{"compound": "strontium stannate (SrSnO3)", "space_group": "R-3c, no. 167", "method": "MACE-MPA-0 (machine-learned potential)", "formation energy [eV/atom]": -2.38}
{"compound": "SnZrYC", "space_group": "P-3m1, no. 164", "method": "PET-OMat-S (machine-learned potential)", "formation energy [eV/atom]": -0.69}
{"compound": "AlCs2Cl5", "space_group": "P4/mmm, no. 123", "method": "SCAN", "formation energy [eV/atom]": -2.10}
{"compound": "AlGa2ZnIr2Ti3", "space_group": "Amm2, no. 38", "method": "HSE06", "formation energy [eV/atom]": -0.70}
{"compound": "SrCaMgPBi", "space_group": "Cmc21", "method": "PBEsol", "formation energy [eV/atom]": -0.94}
{"compound": "Cd3Sr2O5", "space_group": "Immm, no. 71", "method": "HSE06", "formation energy [eV/atom]": -1.62}
{"compound": "Hg4CdTe5", "space_group": "Imm2, no. 44", "method": "PET-OMat-S (machine-learned potential)", "formation energy [eV/atom]": -0.22}
{"compound": "Rh4NiPtAl6", "space_group": "I4/mmm", "method": "PBEsol", "formation energy [eV/atom]": -0.98}
{"compound": "BaPd2Ga", "space_group": "R-3m", "method": "r2SCAN", "formation energy [eV/atom]": -0.72}
{"compound": "TiSc2B6", "space_group": "P6/mmm, no. 191", "method": "OFR2", "formation energy [eV/atom]": -0.93}
{"compound": "NiCu2Si", "space_group": "I4/mmm", "method": "BLYP", "formation energy [eV/atom]": -0.01}
{"compound": "AsBi3P2", "space_group": "Cm, no. 8", "method": "r²SCAN+D3(BJ)-ATM", "formation energy [eV/atom]": 0.10}